Calculated properties

crystal & system & theory & remark & energy of the transition state relative to the gas-phase reactant [eV] \\
\hline
SiH$_{3}$N(C(CH$_{3}$)(NCH$_{3}$))(CH$_{3}$)* → Me-amd* + SiH$_{3}$* on the Rh(111) surface & Me-amd: N,N'-dimethylacetamidinate & RPBE//rev-vdW-DF2 & it probably has a faster way to split; only an estimate, as no saddle converged; a reactant or product has no intact minimum & 0.30 \\
reaction MoH2Cp2* → MoH2(cyclo[CCHCHCHCH])(Cp)* + H* on Mo(110) precovered with 1.1 (Cp) per nm² & 1.75 nm² cell & optB88-vdW//rev-vdW-DF2 & the same calculation in rev-vdW-DF2 missed its lab check on clean surfaces' barriers & -3.12 \\